Simulation summary

Within DFT-LDA, a (11-20) slab of HgZn2Te3 (P3m1, trigonal) (4.4-Å-thick slab) is found to have an EA of 3.41 eV.
Within revPBE, a (0001) slab of Hf (P6/mmm, hexagonal) (10.1-Å-thick slab) is found to have a mean density of states in a window of roughly ±0.2 eV centred on EF of 0.769 states/eV per atom.
Co2Ag2Al3 (Cm, monoclinic) was studied in SevenNet-l3i5 (machine-learned potential), where its modulus of rigidity (Hill average) equals 26.05 GPa, its E_VRH equals 72.13 GPa, its Poisson's ratio (Hill) equals 0.384, its longitudinal sound velocity vl (polycrystalline) equals 4.617 km/s, its speed of sound (shear waves, polycrystal) equals 2.001 km/s and its θD^el equals 272.2 K.
Within HSE06@PBE, a (100) slab of Zn3S2Se (Imm2, orthorhombic) (5.7-Å-thick slab) is found to have an EA of 3.27 eV.
Pt2Si (I4/mmm, tetragonal) was studied in PET-OMAD-S (machine-learned potential) (remark: doubtful), where its c44 equals 55.03 GPa, its Poisson's ratio (Hill) equals 0.414, its longitudinal sound velocity vl (polycrystalline) equals 4.261 km/s, its speed of sound (shear waves, polycrystal) equals 1.631 km/s and its θD^el equals 222.1 K.
The (100) surface of HfTiGeSi3 (C2) (6.5 Å film) was studied in GGA-PBEsol, where its surface energy equals 1.90 J/m2.
SnGeSi14 (R3) was studied in GFN1-xTB (tight binding), where its bulk elastic modulus equals 78 GPa.
Within GGA-PBE, a sheet of HfSSe (P3m1) (5 layers) (remark: doubtful) is found to have an EA of 5.52 eV.